Calculated properties

We ran r2SCAN+rVV10 on a neutral Se vacancy (next to 3 Cd and 1 Mg) in Mg2Cd3SSe4 [Imm2] (30-atom cell) and found that its computed widest gap near the Fermi level is 2.043 eV and its computed gap between filled and empty levels is 2.043 eV.
We ran HSE06 on P substituting for N (4-fold site) in Ca2VN3 [Cmc21] (1 in 18) and found that its computed widest gap near the Fermi level is 2.867 eV and its computed gap between filled and empty levels is 2.867 eV.
We ran LDA on a tin substitutional on aluminum in tetragonal InGaAl₂N₄ [No. 121] (1 out of 8) and found that its computed widest gap near the Fermi level is 1.581 eV and its computed gap between filled and empty levels is 0.000 eV.
When hexagonal LiCl [No. 194] is calculated with HSE06+SOC, the computed widest gap near the Fermi level is 7.935 eV and the computed gap between filled and empty levels is 7.935 eV. In experiments on LiCl (NaCl structure, Fm-3m), the band gap is 9.4 eV.
We ran HSE06 on an arsenic substitutional on germanium (site 2 of 3) in rhombohedral ordered Ge₁.₅Si₁.₅C₄ [No. 160] (8.33% As substitution) and found that its computed widest gap near the Fermi level is 1.038 eV and its computed gap between filled and empty levels is 0.000 eV.
When a lead substitutional on yttrium in orthorhombic YVO₄ [No. 63] (1 out of 6) is calculated with HSE06, the computed widest gap near the Fermi level is 2.431 eV, the computed gap between filled and empty levels is 1.039 eV, the net spin moment of the cell is 1 μB and the largest spin moment on one atom is 0.223 μB. Measurements on undoped YVO4 (I41/amd) find a band gap of 3.5 eV.
We ran HSE06 on a bismuth substitutional on antimony (next to 4 Al) in rhombohedral InAl₃P₂Sb₂ [No. 160] (1 out of 8) and found that its computed widest gap near the Fermi level is 1.037 eV and its computed gap between filled and empty levels is 1.037 eV.
When Ti substituting for Ir in K2NaIrH6 [Fm-3m] (1 in 4) is calculated with HSE06 (remark: doubtful), the computed widest gap near the Fermi level is 2.706 eV.
When TlNiGaF6 [P312] is calculated with HSE06, the computed widest gap near the Fermi level is 5.742 eV, the computed gap between filled and empty levels is 5.742 eV and the largest spin moment on one atom is 1.797 μB.
We ran HSE06 on Ga substituting for B in LiSrBO3 [P21/c] (1 in 4) and found that its computed widest gap near the Fermi level is 5.215 eV and its computed gap between filled and empty levels is 5.215 eV. In the lab, LiSrBO3 (P21/c) shows an optical gap of 5.81 eV (powder, sol-gel phosphor host, Gd-doped samples studied, diffuse reflectance).
We ran r²SCAN on a beryllium substitutional on zinc in monoclinic Ag₂ZnSiO₄ [No. 7] (1 out of 4) and found that its computed widest gap near the Fermi level is 1.089 eV and its computed gap between filled and empty levels is 1.089 eV.
We ran HSE06 on CsRbMgSn [Amm2] and found that its computed widest gap near the Fermi level is 0.521 eV and its computed gap between filled and empty levels is 0.521 eV.
When a neutral nitrogen-site vacancy (next to 1 Ge, 2 Si and 1 Sn) in monoclinic SnGe₃Si₂N₈ [No. 12] (calculated in a cell of 28 atoms) is calculated with r²SCAN, the computed widest gap near the Fermi level is 1.182 eV and the computed gap between filled and empty levels is 0.000 eV.
When a neutral fluorine-site vacancy (site 2 of 6) in a sheet of MnAs₂F₁₂ (calculated in a cell of 45 atoms) is calculated with HISS, the computed widest gap near the Fermi level is 3.204 eV, the computed gap between filled and empty levels is 0.805 eV, the net spin moment of the cell is 14 μB and the largest spin moment on one atom is 4.407 μB.
We ran GW (G0W0@r2SCAN) on Hf3GeO8 [I-42m] and found that its computed widest gap near the Fermi level is 6.486 eV and its computed gap between filled and empty levels is 6.486 eV.
When orthorhombic ordered BaS₀.₂₅Se₀.₇₅ [No. 47] is calculated with r²SCAN, the computed widest gap near the Fermi level is 2.405 eV and the computed gap between filled and empty levels is 2.405 eV.